Calculated properties

[the study of a defect in HSE06 (on r2SCAN's structures)] hexagonal RbLaV2O7 (space group P6_3/mmc, #194), H interstitial defect (H_i): interstitial H donor level below the CBM (HSE06) = 1.63 eV, deepest defect level from the nearest band edge (HSE06) = 1.63 eV
[the study of a defect in HSE06 (on r2SCAN+rVV10's structures)] beta-Li3TaO4 (space group C2/c), interstitial H: interstitial H donor level below the CBM (HSE06) = 1.44 eV, defect acceptor charge transition level (CTL) relative to E_V from the HSE06 hybrid functional = 4.76 eV, deepest defect level from the nearest band edge (HSE06) = 1.44 eV